Computed values

A Zn atom (bonded to 4 O; 3.40 Å from the defect) at an O vacancy holding two H (charge +2; as one H on metal and a hydroxyl; the missing O was bonded to 4 In; nearest metals In at 1.9 Å, In at 2.2 Å, In at 2.3 Å, In at 2.3 Å and Zn at 3.5 Å) in amorphous In-Zn mixed oxide with a molar In-to-Zn ratio of 1:1 was studied in r2SCAN (remark: not checked against measurements; a learned potential made the glass; without the cell's charged background, about 0.2 eV higher per unit of positive charge; with the core hole its sign may differ), where its initial-state Zn 1s binding energy relative to the average for zinc in the defect-free film equals 0.18 eV and its initial-state contribution to the Zn 1s binding energy shift, referenced to the same atom with no defect present equals 0.13 eV.
Within r2SCAN, a Zn atom (bonded to 4 O; 2.48 Å from the defect) at interstitial H (charge -1; as a hydroxyl; nearest metals Zn at 2.5 Å, Zn at 2.6 Å, Ga at 2.9 Å, In at 3.4 Å and Ga at 3.5 Å) in amorphous multicomponent oxide with In, Ga and Zn cations in a mole ratio of 1:1:2 (remark: not checked against measurements; a learned potential made the glass; metals trap two of the electrons, and in HSE06 such forms are almost never as stable as charge +1; without the cell's charged background, about 0.2 eV higher per unit of positive charge; with the core hole its sign may differ) is found to have an initial-state Zn 1s binding energy relative to the average for zinc in the defect-free film of 0.69 eV and an initial-state contribution to the Zn 1s binding energy shift, referenced to the same atom with no defect present of -0.18 eV.
A Zn atom (bonded to 4 O; 2.62 Å from the defect) at interstitial H (charge -1; as H on metal; nearest metals Ga at 1.8 Å, In at 2.1 Å, Zn at 2.6 Å, Zn at 2.7 Å and In at 3.0 Å) in amorphous multicomponent oxide with In, Ga and Zn cations in a mole ratio of 2:1:1 was studied in r2SCAN (remark: not checked against measurements; a learned potential made the glass; usually not the lowest form at this charge; without the cell's charged background, about 0.2 eV higher per unit of positive charge; with the core hole its sign may differ), where its initial-state Zn 1s binding energy relative to the average for zinc in the defect-free film equals -0.37 eV and its initial-state contribution to the Zn 1s binding energy shift, referenced to the same atom with no defect present equals 0.09 eV.
Within r2SCAN, a Zn atom (bonded to 4 O; 3.84 Å from the defect) at interstitial H (charge +1; as a hydroxyl; nearest metals Ga at 2.4 Å, Zn at 2.6 Å, Ga at 2.6 Å, Ga at 3.1 Å and Zn at 3.1 Å) in amorphous InGaZnO4 (a-InGaZnO4) (remark: not checked against measurements; a learned potential made the glass; without the cell's charged background, about 0.2 eV higher per unit of positive charge; with the core hole its sign may differ) is found to have an initial-state Zn 1s binding energy relative to the average for zinc in the defect-free film of -0.59 eV and an initial-state contribution to the Zn 1s binding energy shift, referenced to the same atom with no defect present of -0.07 eV.
Within r2SCAN, a Zn atom (bonded to 5 O; 3.75 Å from the defect) at interstitial H (charge -1; as H on metal; nearest metals In at 1.8 Å, Zn at 2.3 Å, In at 2.8 Å, Zn at 3.0 Å and Zn at 3.1 Å) in amorphous multicomponent oxide with In, Ga and Zn cations in a mole ratio of 4:2:3 (remark: not checked against measurements; a learned potential made the glass; usually not the lowest form at this charge; without the cell's charged background, about 0.2 eV higher per unit of positive charge; with the core hole its sign may differ) is found to have an initial-state Zn 1s binding energy relative to the average for zinc in the defect-free film of -0.14 eV and an initial-state contribution to the Zn 1s binding energy shift, referenced to the same atom with no defect present of -0.01 eV.
A Zn atom (bonded to 4 O; 4.00 Å from the defect) at interstitial H (charge +1; as a hydroxyl; nearest metals Zn at 2.5 Å, Zn at 2.7 Å, In at 2.7 Å, Zn at 2.7 Å and Ga at 2.8 Å) in amorphous multicomponent oxide with In, Ga and Zn cations in a mole ratio of 1:3:6 was studied in r2SCAN (remark: not checked against measurements; a learned potential made the glass; includes a lasting rearrangement of the glass; without the cell's charged background, about 0.2 eV higher per unit of positive charge; with the core hole its sign may differ), where its initial-state Zn 1s binding energy relative to the average for zinc in the defect-free film equals 0.14 eV and its initial-state contribution to the Zn 1s binding energy shift, referenced to the same atom with no defect present equals 0.16 eV.
A Zn atom (neighbours O at 1.98, 2.01, 2.03 and 2.03 Å; nearest metal Zn at 2.90 Å; 1.84 Å from the defect) at an O vacancy (charge +2; the missing O was bonded to 1 In, 1 Ga and 2 Zn; nearest metals Zn at 1.8 Å, In at 2.1 Å, Zn at 2.5 Å, Ga at 2.7 Å and Zn at 3.1 Å) in amorphous multicomponent oxide with In, Ga and Zn cations in a mole ratio of 2:1:3 was studied in r2SCAN (remark: not checked against measurements; a learned potential made the glass; includes a lasting rearrangement of the glass; without the cell's charged background, about 0.2 eV higher per unit of positive charge; with the core hole its sign may differ), where its initial-state Zn 1s binding energy relative to the average for zinc in the defect-free film equals 1.01 eV and its initial-state contribution to the Zn 1s binding energy shift, referenced to the same atom with no defect present equals 0.74 eV.
Within r2SCAN, a Zn atom (bonded to 5 O; 2.69 Å from the defect) at interstitial H (charge +1; as a hydroxyl; nearest metals In at 2.4 Å, In at 2.6 Å, Ga at 2.6 Å, Ga at 2.6 Å and Zn at 2.7 Å) in amorphous multicomponent oxide with In, Ga and Zn cations in a mole ratio of 3:2:1 (remark: not checked against measurements; a learned potential made the glass; without the cell's charged background, about 0.2 eV higher per unit of positive charge; with the core hole its sign may differ) is found to have an initial-state Zn 1s binding energy relative to the average for zinc in the defect-free film of -0.17 eV and an initial-state contribution to the Zn 1s binding energy shift, referenced to the same atom with no defect present of 0.19 eV.
Within r2SCAN, a Zn atom (bonded to 4 O; to 5 O without the defect; 3.51 Å from the defect) at an O vacancy (charge +2; the missing O was bonded to 1 Ga and 3 Zn; nearest metals Zn at 1.8 Å, Zn at 2.3 Å, Zn at 2.3 Å, Ga at 2.3 Å and Ga at 3.2 Å) in amorphous multicomponent oxide with In, Ga and Zn cations in a mole ratio of 1:1:4 (remark: not checked against measurements; a learned potential made the glass; includes a lasting rearrangement of the glass; without the cell's charged background, about 0.2 eV higher per unit of positive charge; with the core hole its sign may differ) is found to have an initial-state Zn 1s binding energy relative to the average for zinc in the defect-free film of -0.10 eV and an initial-state contribution to the Zn 1s binding energy shift, referenced to the same atom with no defect present of 0.35 eV.
Within r2SCAN, a Zn atom (bonded to 4 O; 3.66 Å from the defect) at an O vacancy (charge 0; the missing O was bonded to 1 Ga and 3 Zn; nearest metals Zn at 1.3 Å, Zn at 1.6 Å, Zn at 1.8 Å, Ga at 2.3 Å and Zn at 3.3 Å) in amorphous Ga-Zn oxide (Ga:Zn = 1:5) (remark: not checked against measurements; a learned potential made the glass; with the core hole its sign may differ) is found to have an initial-state Zn 1s binding energy relative to the average for zinc in the defect-free film of 0.75 eV and an initial-state contribution to the Zn 1s binding energy shift, referenced to the same atom with no defect present of -0.05 eV.
A Zn atom (bonded to 4 O; 3.30 Å from the defect) at interstitial H (charge +1; as a hydroxyl; nearest metals Ga at 2.4 Å, In at 2.7 Å, In at 2.7 Å, Ga at 3.0 Å and Zn at 3.3 Å) in amorphous multicomponent oxide with In, Ga and Zn cations in a mole ratio of 1:3:2 was studied in r2SCAN (remark: not checked against measurements; a learned potential made the glass; without the cell's charged background, about 0.2 eV higher per unit of positive charge; with the core hole its sign may differ), where its initial-state Zn 1s binding energy relative to the average for zinc in the defect-free film equals -0.14 eV and its initial-state contribution to the Zn 1s binding energy shift, referenced to the same atom with no defect present equals 0.16 eV.
A Zn atom (bonded to 4 O; to 5 O without the defect; 3.61 Å from the defect) at an O vacancy holding two H (charge 0; as two H on metals; the missing O was bonded to 3 In and 1 Zn; nearest metals In at 2.0 Å, In at 2.5 Å, Zn at 2.5 Å, In at 2.7 Å and In at 2.8 Å) in amorphous multicomponent oxide with In, Ga and Zn cations in a mole ratio of 5:1:3 was studied in r2SCAN (remark: not checked against measurements; a learned potential made the glass; includes a lasting rearrangement of the glass; with the core hole its sign may differ), where its initial-state Zn 1s binding energy relative to the average for zinc in the defect-free film equals 0.51 eV and its initial-state contribution to the Zn 1s binding energy shift, referenced to the same atom with no defect present equals 0.47 eV.